Computed values

PET-OMat-S (machine-learned potential) gives Nb5WCo4 in P4/mmm, No. 123 (-0.75% uniaxial strain along [001]) (remark: doubtful: it relaxed to a cell whose proportions differ from the given one's by over 8%) a strain energy of 0.291 meV atom⁻¹ and a uniaxial tensile stress (negative in compression) of -0.751 GPa. WC predicts that Ni2CuAl in P4/mmm has an electronic density of states near the Fermi level (within about 0.2 eV) of 0.273 states/eV per atom and a Fermi-surface average of v_F of 4.236 10⁵ m/s. rSCAN gives LiLuTe2 in R-3m, No. 166 a m_e* of 0.38 m0. DFT (r2SCAN) gives MgCd3Ga5 in Fmm2, No. 42 a unit-cell parameter a of 4.249 angstrom, a b-axis lattice constant of 12.97 angstrom, a cell length c of 12.73 angstrom, a mass density of 6.726 g/cc, a mean NN distance of 2.944 angstrom and a shortest Mg–X distance (X in the first shell) of 2.967 angstrom. DFT (r2SCAN) gives BaSrSn2F12 in R-3m, No. 166 a m_e* of 0.61 m0. hybrid DFT (HSE06) gives TiRh7 in Fm-3m a mean atomic volume of 14 Å³/atom. TM gives BaLa2Ir in R-3m a mean atomic volume of 39 Å³/atom. DFT (r2SCAN) predicts that HfMo2VO8 in C222, No. 21 (remark: not the ground state) has a mean atomic volume of 13 Å³/atom. DFT (PBEsol) predicts that Zn2BeCd3Se6 in P3m1 has a mean atomic volume of 24 Å³/atom. DFT (r2SCAN) gives CdHgSSe in Ima2, No. 46 (+1% biaxial strain in the (001) plane) a strain energy of 0.623 meV atom⁻¹ and an average in-plane normal stress (+ tensile, − compressive) of 0.398 GPa. DFT (r2SCAN) predicts that Cr2Ga2SeS5 in Cm, No. 8 (spins alternating (001) planes) has a magnetic moment of 0.0 μ_B/atom. DFT (r2SCAN) predicts that Zr2SnSiO8 in Imm2, No. 44 (on the lattice of Ge2SnSiO8) has a harmonic mean of the directional hole effective masses of 1.543 m0. DFT (PBEsol) predicts that Y2GaAlN4 in C2/m, No. 12 has a mean atomic volume of 12 Å³/atom. DFT (PBEsol) predicts that TaFe6Zn in P4/mmm, No. 123 has a magnetic moment of 1.5 μ_B/atom. DFT (PBEsol) gives SrVF6 in R-3m, No. 166 a largest atomic spin magnetic moment of 0.955 Bohr magnetons. DFT (PBEsol) gives IrCo2 in Fd-3m, No. 227 (remark: without LO-TO splitting) a highest-frequency Γ mode without LO–TO splitting of 419 1/cm.